Simulation summary

orthorhombic ZnAgK₂Cl₅ (Cmc2₁) by r²SCAN+rVV10 => electron effective mass 0.47 m_e